First-principles data

[r2SCAN+rVV10] Sr2IrRhN2 [#47]: heat of formation = -0.74 eV/atom
[SevenNet-l3i5+D3(BJ) (machine-learned potential)] BiSbOS2 [P4/nmm], +3% biaxial strain in the (001) plane: V/N = 21.1 Å3/atom
[PBEsol+D3(BJ)] Cd4SSeTe2 [#156]: elastic stiffness constant C33 = 83.97 GPa, elastic stiffness constant C44 = 10.38 GPa, Poisson's ratio from the Hill-averaged bulk and shear moduli = 0.403, aggregate compressional wave velocity VP = 3.517 km s⁻¹, shear sound speed (polycrystalline) = 1.421 km s⁻¹, elastic Debye temperature θD = 156.2 K
[DFT (PBEsol)] Li2TlAsBr6 [R-3]: electron effective mass m* = 0.58 m₀
[DFT (PBEsol)] wolframite-type magnesium tungstate [#13] (remark: without LO-TO splitting): highest-frequency Γ mode without LO–TO splitting = 902 cm^-1; vs experiment: highest zone-centre phonon = 916.8 cm⁻¹ (wolframite, 298 K, highest Raman-active mode, Ag; infrared modes not listed, Raman spectroscopy)
[DFT (r2SCAN)] CdHfO3 [R-3], +0.8% biaxial strain in the (10-10) plane: lowest Γ-point phonon frequency excluding acoustic modes (imaginary reported as negative) = 103.4 cm^-1
[rSCAN] Ta2WV2C5 [#156]: N(E) within ~0.2 eV of EF = 0.754 states/eV per atom
[hybrid DFT (HSE06)] Ba3Mg2Cu2P4 [#164]: computed energy gap = 0.83 eV